DFT results

When Ni_i in zincblende GeSi (ordered host, defect in charge state 0) is calculated with DFT-HSE06, the Ni-Si bond length (3 nearest Si atoms) is 2.30 Å and the Ni-Ge bond length (3 nearest Ge atoms) is 2.43 Å.